First-principles data

AgIBr6 [Fm-3m] by LDA => lowest optical phonon at the zone centre (negative if imaginary) -36.55 cm⁻¹
Ca2HfZrAs4 [P2/m] by r2SCAN => lowest optical phonon at the zone centre (negative if imaginary) 80.33 cm⁻¹
cubic PdCu4Sb [F-43m, cubic], applied [001]–[110] shear of +3.38% by HSE06 => lowest optical phonon at the zone centre (negative if imaginary) 15.83 cm⁻¹
cubic MgHfIrZn [F-43m, cubic] by HSE06 => lowest optical phonon at the zone centre (negative if imaginary) 98.50 cm⁻¹
hexagonal KBrF2 [P6_3/mmc, hexagonal] by LDA => lowest optical phonon at the zone centre (negative if imaginary) -27.48 cm⁻¹, mean electronic relative permittivity 2.363, long-wavelength refractive index (mean over directions) 1.537, birefringence (extraordinary less ordinary index) 0.212
rhombohedral ordered GeS0.25Se0.25Te0.5 [R3m, rhombohedral] by PET-MAD-S 1.6 (machine-learned potential) => lowest optical phonon at the zone centre (negative if imaginary) 43.30 cm⁻¹
orthorhombic ordered Ge0.75Si0.25O2 [Immm, orthorhombic] by r2SCAN => lowest optical phonon at the zone centre (negative if imaginary) 181.8 cm⁻¹, mean lattice thermal conductivity at 300 K 36.19 W/(m K), mean lattice thermal conductivity at 300 K with a single isotope of each element 37.78 W/(m K)
CuInSnTe3Se [P1] by PBEsol => lowest optical phonon at the zone centre (negative if imaginary) 49.89 cm⁻¹
orthorhombic MoGaO4 [Cmmm, orthorhombic] by r2SCAN => lowest optical phonon at the zone centre (negative if imaginary) 114.2 cm⁻¹
trigonal PbGe2 [P-3m1, trigonal] by PBEsol => lowest optical phonon at the zone centre (negative if imaginary) 26.40 cm⁻¹
tetragonal TaAu [P4/nmm, tetragonal], +2.4% strain applied along the [100] axis by PBEsol => lowest optical phonon at the zone centre (negative if imaginary) 44.61 cm⁻¹
MgZrZn [P4/nmm], +2.4% biaxial strain in the (001) plane by PET-MAD-S 1.6 (machine-learned potential) => lowest optical phonon at the zone centre (negative if imaginary) 88.18 cm⁻¹
rhombohedral SnSb2Te4 [R-3m, rhombohedral], +2.4% equibiaxial strain in (0001) by BEEF-vdW => lowest optical phonon at the zone centre (negative if imaginary) -25.35 cm⁻¹
Ca2AuAg [P4/mmm] by PBEsol => lowest optical phonon at the zone centre (negative if imaginary) 30.73 cm⁻¹, resistivity from phonons at 300 K (in the basal plane) 10.61 μΩ cm, resistivity from phonons at 300 K (along c) 10.72 μΩ cm, electron-phonon coupling constant λ 0.346, electrons' mean free path at 300 K 9.268 nm
NaHTe [P21/m] by AM05 => lowest optical phonon at the zone centre (negative if imaginary) 43.06 cm⁻¹
PdAl2 [Fm-3m] by MEAM (force field) => lowest optical phonon at the zone centre (negative if imaginary) 223.2 cm⁻¹
tetragonal ordered Mg0.5Hg0.5F2 [P4/mmm, tetragonal] by BLYP => lowest optical phonon at the zone centre (negative if imaginary) 52.07 cm⁻¹
orthorhombic ordered Hf0.5Zr0.5PtGa2 [Amm2, orthorhombic], external pressure of 16 GPa by r2SCAN => lowest optical phonon at the zone centre (negative if imaginary) 89.26 cm⁻¹
tetragonal AZTS (Ag2ZnSnS4) [I-42m, tetragonal], -1% equibiaxial strain in (110) by r2SCAN => lowest optical phonon at the zone centre (negative if imaginary) 42.73 cm⁻¹
orthorhombic sulfur(IV) oxide (SO2) [P2_12_12_1, orthorhombic], external pressure of 8 GPa by vdW-DF-C09 => lowest optical phonon at the zone centre (negative if imaginary) 105.4 cm⁻¹
trigonal GaAl2N3 [P3m1, trigonal] by r2SCAN => lowest optical phonon at the zone centre (negative if imaginary) 154.4 cm⁻¹, mean lattice thermal conductivity at 300 K 141.7 W/(m K), lattice thermal conductivity across the c axis at 300 K 169.4 W/(m K), lattice thermal conductivity along the c axis at 300 K 86.35 W/(m K), mean lattice thermal conductivity at 300 K with a single isotope of each element 150.0 W/(m K)
Na3LiSe2 [P-4m2] by SevenNet-l3i5+D3(BJ) (machine-learned potential) => lowest optical phonon at the zone centre (negative if imaginary) 83.22 cm⁻¹
L12 MnNi3 [Pm-3m, cubic], +1% strain applied along the [110] axis by r2SCAN => lowest optical phonon at the zone centre (negative if imaginary) 210.7 cm⁻¹
orthorhombic Nb2Pd3 [Immm, orthorhombic], uniaxial [010] strain of +3%, laterally clamped by r2SCAN => lowest optical phonon at the zone centre (negative if imaginary) 77.74 cm⁻¹
rhombohedral PdPtH6 [R-3, rhombohedral] by PET-MAD-S 1.6 (machine-learned potential) => lowest optical phonon at the zone centre (negative if imaginary) 68.62 cm⁻¹
rhombohedral KTlI2 [R3m, rhombohedral] by SG4 => lowest optical phonon at the zone centre (negative if imaginary) 40.25 cm⁻¹
NiAgIn4 [P4/mmm], at 6 GPa by HSE06 => lowest optical phonon at the zone centre (negative if imaginary) 83.59 cm⁻¹
tetragonal ScLa2Y [I-4m2, tetragonal] by HISS => lowest optical phonon at the zone centre (negative if imaginary) -36.10 cm⁻¹
rhombohedral ordered Sn0.1Si0.9 [R3m, rhombohedral] by r2SCAN => lowest optical phonon at the zone centre (negative if imaginary) 59.57 cm⁻¹, mean lattice thermal conductivity at 300 K 51.74 W/(m K), lattice thermal conductivity across the c axis at 300 K 67.62 W/(m K), mean lattice thermal conductivity at 300 K with a single isotope of each element 56.65 W/(m K)
tetragonal MoNi4 [I4/m, tetragonal] by SevenNet-0 (machine-learned potential) => lowest optical phonon at the zone centre (negative if imaginary) 162.2 cm⁻¹
tetragonal CrNi4 [I4/m, tetragonal], lattice parameters set to WNi4 values by PBEsol => lowest optical phonon at the zone centre (negative if imaginary) 181.8 cm⁻¹
orthorhombic RuMo2Al [Ama2, orthorhombic] by PET-MAD-S 1.6 (machine-learned potential) => lowest optical phonon at the zone centre (negative if imaginary) 121.2 cm⁻¹